Calculated properties

We ran r2SCAN+D3(BJ)-ATM on lithium yttrium selenide (LiYSe2) [I41/amd, tetragonal] and found that its volume is 23.0 Å³/atom.